First-principles data

compound & symmetry & functional & V/N [Å^3/atom] \\
\hline
Ag1 Ba1 K1 & Cmcm & DFT (PBE) & 49.2 \\